{"compound": "clinoenstatite (magnesium metasilicate)", "system": "shear strain of +3.38% between the [010] and [001] directions", "method": "optB88-vdW", "computed smallest valence-to-conduction band gap at the same k-point [eV]": 4.704, "experiment": "unstrained MgSiO3 (enstatite, Pbca): band gap 8.8 eV (300 K, normal-incidence specular reflectance)"}
{"compound": "lanthanum yttriate", "space_group": "P3m1", "method": "HSE06@PBE", "computed smallest valence-to-conduction band gap at the same k-point [eV]": 6.269}
{"compound": "β-YPS", "space_group": "C2/m", "method": "HSE06@PBE", "computed smallest valence-to-conduction band gap at the same k-point [eV]": 6.687}
{"compound": "Zn₄S₃Se", "space_group": "P3m1", "method": "HSE06@PBE", "computed smallest valence-to-conduction band gap at the same k-point [eV]": 2.743}